At the DD-PBE0 on HSE06 geometries level, a pair made of fluorine at an interstitial site and a substitutional niobium impurity at the zirconium site in m-ZrO2 (charge -1, spin 1/2, about C1 symmetry, nucleus: Zr with 7 O at 2.06 to 2.24 Å, 3.42 Å from the atom with the most spin) (remark: hardly checked against measurements for such a metal; the isotropic part lacks core polarization) shows an axial ⁹¹Zr hyperfine coupling b (A∥ = a + 2b) of 0.47 MHz.